Calculated properties

[PBE+rVV10L] SbOBr in P4/nmm, sheet, 1 layer: electron affinity = 4.99 eV
[r2SCAN] TaW3Se8 in Pmm2, #25, bismuth on the selenium site (site 2 of 4), dopant: Bi, 12.5%: density of states within about 0.4 eV of the Fermi level = 0.225 states/eV per atom